{"formula": "N on O's site with added F near the interface of amorphous SiO2 on amorphous InGaZnO4", "case": "1.3 Å into the amorphous InGaZnO4 from interface 1", "xc": "r²SCAN", "remark": "one site in one model; one charge is only metastable; the glass itself may hold the carrier; its depth differs with its charge; the same calculation in HSE06 missed its lab check", "(-1/-2) charge transition level above the VBM of amorphous InGaZnO₄ [eV]": 1.66}